First-principles data

## missing O atom with N added, near the boundary of amorphous Al2O3 on amorphous InGa3Zn2O8, 4.9 Å into the a-InGa3Zn2O8 from interface 1
HISS results
remark: one site in one model; includes a wider rearrangement of the stack; the same calculation in HSE06 missed its lab check
transition level above valence band of amorphous InGa3Zn2O8 (+3/+2): 1.74 eV
transition level above valence band of amorphous InGa3Zn2O8 (+2/+1): 2.62 eV

## H_i point defect near the interface of a-HfO2 on a-InGa3Zn2O8, 4.9 Å from interface 1 in a-InGa3Zn2O8, bonded to 1 O for q = +1 and to 1 Ga + 1 Zn for q = -1
DFT (r2SCAN) results
remark: one site in one model; one charge is only metastable; a charge may be bound only by the small cell; its depth differs with its charge; the same calculation in HSE06 missed its lab check
transition level above valence band of amorphous InGa3Zn2O8 (+1/0): 4.81 eV